Simulation summary

Crystal & Case & Functional & Remark & Average reaction energy per molecule [eV] & Reaction energy for re-adsorption of the most weakly bound molecule [eV] \\
\hline
amorphous Si3N4 with 4.3 NH2 and 4.3 NH per nm² & full inhibitor layer of ethanol (bound by EtOH → C2H5O* + H*, opening a bond of the surface), 1.16 nm² cell, 1.7 molecules per nm² & HSE06-D3(BJ)//r2SCAN+rVV10 & r2SCAN+rVV10 missed its lab check on layers' densities and losses; one more molecule would fit; one patch of a glass that a learned potential made; sensitive to the site; the slab has a lower form; this layer may not form & -1.62 & -1.51 \\
pristine Mo(110) & full inhibitor layer of butanal (bound by butanal → C4H7O* + ½ H2), 1.54 nm² periodic slab, molecular surface concentration 5.9 nm⁻² & rev-vdW-DF2//r2SCAN+rVV10 & r2SCAN+rVV10 missed its lab check on layers' densities and losses & -1.44 & -0.43 \\
amorphous HfO2 with 6.7 F per nm² & full inhibitor layer of butanethiol (bound by BuSH + F* → C4H9S* + HF), 1.19 nm² cell, 4.2 molecules per nm² & optB88-vdW//r2SCAN+rVV10 & r2SCAN+rVV10 missed its lab check on layers' densities and losses; one patch of a glass that a learned potential made; sensitive to the site; the full layer is unfavourable at 200 °C and 100 Pa; the slab has a lower form; this layer may not form & 0.26 & 0.52 \\
pristine Ru(0001) & full inhibitor layer of trimethoxy(propyl)silane (bound by Si(nPr)(OMe)3 → SiC6H15O3* + ½ H2), 1.57 nm² periodic slab, molecular surface concentration 1.9 nm⁻² & r2SCAN+rVV10 & this method missed its lab check on layers' densities and losses & -1.43 & -1.11 \\